DFT results

ordered AlAs$_{0.25}$Sb$_{0.75}$ (#160)
functional: PBE+D3(BJ)
m$_{h}$* (harmonic average over directions): 0.185 mₑ

TiCu$_{6}$Al (#25)
functional: DFT (PBEsol)
unit cell dimension a: 4.263 Å
cell parameter along the b axis: 5.087 Å
lattice constant c: 4.505 Å